DFT results

- CaBiSe2Br (space group C2/m, monoclinic): r2SCAN a-axis length 13.94 Å, length of lattice vector b 4.177 Å, c lattice constant 10.56 Å, crystal density 5.261 g/cm^3, nearest-neighbor distance averaged over all atoms 2.810 Å, interaxial angle β in the conventional cell 91.93 deg
- Ga4AlBAs6 (space group P3m1, trigonal): PET-OMat-S (machine-learned potential) E_f -0.20 eV per atom
- MgZnV2O6 (space group Amm2, orthorhombic), spins 120° spiral: HSE06 (remark: doubtful: the k-mesh, or the interpolation on it, may be too coarse) total energy difference ΔE relative to the FM-initialised state -0.749 meV per V atom
- MgHg3STe3 (space group Amm2, orthorhombic): r2SCAN a-axis length 4.535 Å, length of lattice vector b 9.046 Å, c lattice constant 12.72 Å, crystal density 6.622 g/cm^3, nearest-neighbor distance averaged over all atoms 2.686 Å
- C4N5Se3 (space group P-1, triclinic), on the lattice of C4N5S3: r2SCAN+D3(BJ) D(E) averaged from about 0.4 eV below to about 0.4 eV above EF 0.172 states/eV per atom
- Mg4ZnCdO6 (space group C2, monoclinic), +2% uniaxial strain along [010]: r2SCAN average electron effective mass 0.30 m_e
- O1-nickel dioxide (space group P-3m1, trigonal): HSE06+D3 volume per atom 10.1 Å^3/atom
- Bi2Si3O9 (space group P6_3/m, hexagonal), -1.2% uniaxial strain along [1-100]: M11 theoretical smallest direct gap 10.58 eV
- WOBr2I2 (space group P-1, triclinic), P-1 order with 57% unlike pairs: rev-vdW-DF2 volume per atom 28.7 Å^3/atom
- C4H20B4I2N2O6 (space group P-1), at 3 GPa: r2SCAN+D3(BJ) G_VRH 11.05 GPa, Young's modulus (Voigt–Reuss–Hill average) 29.47 GPa, Poisson's ratio νH in the Hill approximation 0.334
- Cu2ZnHfS4 (space group I-4, tetragonal): HSE06 theoretical band gap 2.44 eV
- Fe7Ni (space group Cmmm), +3.6% biaxial strain in the (001) plane: PBEsol volume per atom 11.3 Å^3/atom
- TiTa2RhAl8 (space group Pmm2): r2SCAN E_f -0.42 eV per atom
- CuBi2S3F (space group P21/m), +2% uniaxial strain along [010], other dimensions held: HSE06 theoretical band gap 0.72 eV
- C16H10HgN4O2 (space group P-1, triclinic), at 4.5 GPa: r2SCAN+D3(BJ) hole eff. mass (directional harmonic avg.) 1.244 m_e
- CuFeBr2I2 (space group P1, triclinic): r2SCAN volume per atom 33.7 Å^3/atom
- Cs2CdF4 (space group I4/mmm, tetragonal), on the lattice of Cs2MnF4: HSE06 nearest-neighbor distance averaged over all atoms 2.417 Å, mean bond length between the Cd site and its 6 nearest neighbours 2.204 Å
- TiNb3P4 (space group Pmm2, orthorhombic): PBEsol minimum optical phonon frequency ω_min at the Γ point (imaginary modes negative) 95.56 cm-1
- Ti5Zn2Al (space group I4/mmm, tetragonal): PBEsol (remark: without LO-TO splitting) highest Γ-point phonon frequency 324 cm-1
- Ta3PdSi3 (space group C2/m, monoclinic), on the lattice of Zr3PdSi3: r2SCAN nearest-neighbor distance averaged over all atoms 2.564 Å, avg. 1NN shell distance (Ta site) 2.883 Å
- AlBN2 (space group P-4m2, tetragonal), -1.5% biaxial strain in the (110) plane: PBEsol static dielectric constant 9.5
- InGaS3 (space group Cmc2_1, orthorhombic): r2SCAN+D3(BJ) longest S bond length in the first coordination shell 2.676 Å
- Hf4RuN4 (space group I4/m, tetragonal): PBEsol E_f -1.51 eV per atom
- Sr4ZnO5 (space group I4, tetragonal): PBEsol E_f -2.42 eV per atom